First-principles data

Crystal & System & Functional & Remark & Result \\
\hline
anatase-structured TiO2–GeO2 ordered as a (100) superlattice & 3 and 1 cation planes in turn, stress-free, space group Pmma & r2SCAN+rVV10 & not checked against measurements & effective CN of Ge atoms 6; maximum germanium offset with respect to its site in the ideal structure 0.04 Å; maximum oxygen offset with respect to its site in the ideal structure 0.11 Å \\
ZrO2 in the tetragonal P42/nmc phase with 3.12% germanium and 3.12% cerium substitution on the cation sublattice & σ = 0, single SQS configuration, Zr30GeCeO64 & r2SCAN+rVV10 & - & average effective coordination number of Ge 4.0; average bond distance of Ge to its bonded neighbors 1.792 Å; average effective coordination number of Zr 6.7; average bond distance of Zr to its bonded neighbors 2.154 Å; average effective coordination number of Ce 7.7; average bond distance of Ce to its bonded neighbors 2.296 Å \\